First-principles data

compound, space group, system, method, remark, surface energy [J/m²]
AlPd2Pt (101) surface, "I4/mcm, No. 140", 11.1 Å film, mBEEF, doubtful: it includes the strain energy of another functional's geometry, 1.54